Q: What does HSEsol give for Ti4Mo3 (C2/m)?
A: The density of states within about 0.2 eV of the Fermi level is 0.884 states/eV per atom.

Q: What does r2SCAN give for the Sc2ZrPd(110) surface (P4/mmm) (4.6 Å thick film)?
A: The density of states within about 0.2 eV of the Fermi level is 1.200 states/eV per atom.

Q: What does r2SCAN+SOC give for the HfTa2NbN4(11-20) surface (P3m1) (4.5 Å thick film)?
A: The density of states within about 0.2 eV of the Fermi level is 0.533 states/eV per atom.

Q: What does r2SCAN give for the (10-10) surface of La2Pd6Al (P-3m1) (9.9 Å film)?
A: The density of states within about 0.2 eV of the Fermi level is 0.428 states/eV per atom.

Q: What does PBEsol give for MgPd4Sn2 (R-3m)?
A: The density of states within about 0.2 eV of the Fermi level is 0.470 states/eV per atom.

Task: estimate the LDA result for Ta3C2 (R-3c).
Answer: density of states within about 0.2 eV of the Fermi level 0.480 states/eV per atom

Q: What does LDA give for the WCoPt(010) surface (Imm2) (9.2 Å thick film)?
A: The density of states within about 0.2 eV of the Fermi level is 1.196 states/eV per atom, the spin polarisation near the Fermi level is -23.23 % and the largest spin moment on one atom is 1.388 μB.

Task: estimate the optPBE-vdW result for the (10-11) surface of Mg6Pt2Ag (P-3m1) (14.4 Å film).
Answer: density of states within about 0.2 eV of the Fermi level 0.413 states/eV per atom

Q: What does HSE06 give for a (001) film of Au5Zn2Ga2 (about 10 Å thick (on the ordered crystal's own axes), with Pt for the outermost Au)?
A: The density of states within about 0.2 eV of the Fermi level is 0.199 states/eV per atom.

Task: estimate the BEEF-vdW result for Ni8In (I4/mmm).
Answer: density of states within about 0.2 eV of the Fermi level 1.507 states/eV per atom, spin polarisation near the Fermi level -67.61 % and largest spin moment on one atom 0.458 μB

Q: What does PBEsol give for the NiAuSn4(001) surface (P21/c) (13.2 Å thick film) (remark: doubtful)?
A: The density of states within about 0.2 eV of the Fermi level is 0.554 states/eV per atom.

Task: estimate the HSE06 result for the Mg2PdBi(110) surface (P4/mmm) (7.0 Å thick film).
Answer: density of states within about 0.2 eV of the Fermi level 0.223 states/eV per atom

Q: What does PBEsol give for the Ti5WRu6(001) surface (Immm) (6.5 Å thick film) (remark: doubtful)?
A: The density of states within about 0.2 eV of the Fermi level is 0.788 states/eV per atom.

Q: What does PBEsol give for the ordered Ta2W0.5Mo0.5(110) surface (P4/mmm) (6.8 Å thick film)?
A: The density of states within about 0.2 eV of the Fermi level is 1.067 states/eV per atom.

Task: estimate the PBEsol result for Y4Ag2ZnAl (R-3m).
Answer: density of states within about 0.2 eV of the Fermi level 0.967 states/eV per atom, shear modulus (Hill average) 27.39 GPa, Young's modulus (Hill average) 72.85 GPa, elastic constant C11 115.8 GPa, elastic constant C12 55.24 GPa and elastic constant C13 43.67 GPa

Q: What does PBEsol give for the Mg4CuO5(110) surface (I4/mmm) (4.2 Å thick film)?
A: The density of states within about 0.2 eV of the Fermi level is 0.105 states/eV per atom, the spin polarisation near the Fermi level is 8.35 % and the largest spin moment on one atom is 0.139 μB.

Q: What does HSE06 give for PdNiZnIn (F-43m)?
A: The density of states within about 0.2 eV of the Fermi level is 0.337 states/eV per atom and the mean Fermi velocity is 10.34 10⁵ m/s.

Task: estimate the rev-vdW-DF2 result for the (001) surface of MoCo8 (I4/mmm) (7.0 Å film) (remark: doubtful).
Answer: density of states within about 0.2 eV of the Fermi level 1.357 states/eV per atom, spin polarisation near the Fermi level -57.98 % and largest spin moment on one atom 1.554 μB

Task: estimate the rVV10 result for a 2D sheet of Hf2TaSe4Te2 (C2/m) (layer count 2).
Answer: density of states within about 0.2 eV of the Fermi level 0.415 states/eV per atom

Task: estimate the LDA result for the LaCuZnGa2(100) surface (I-4m2) (4.3 Å thick film).
Answer: density of states within about 0.2 eV of the Fermi level 0.812 states/eV per atom

Q: What does r2SCAN give for Zr3SnN (Cmcm)?
A: The density of states within about 0.2 eV of the Fermi level is 0.420 states/eV per atom.

Q: What does r2SCAN+SOC give for the (10-11) surface of Mg4YCu2 (R-3m) (12.2 Å film) (remark: doubtful)?
A: The density of states within about 0.2 eV of the Fermi level is 0.387 states/eV per atom.

Task: estimate the LDA result for TaAu5 (P4/mmm).
Answer: density of states within about 0.2 eV of the Fermi level 0.487 states/eV per atom

Q: What does PBEsol give for the MnPt3(0001) surface (P63/mmc) (9.0 Å thick film)?
A: The density of states within about 0.2 eV of the Fermi level is 1.158 states/eV per atom, the spin polarisation near the Fermi level is 10.19 % and the largest spin moment on one atom is 3.945 μB.